Simulation summary

formula; space group; method; result
Tl2ZnBr8; C2/m, No. 12; r2SCAN+rVV10; "effective electron mass at 2° to the a* axis 0.33 m0; b-axis electron effective mass 0.47 m0; electron effective mass along a direction 2° from [001] 0.73 m0"
Sr2NiSn2; C2/m, No. 12; r2SCAN meta-GGA; worst-axis ρ0λ 45.0 ×10⁻¹⁶ Ω m²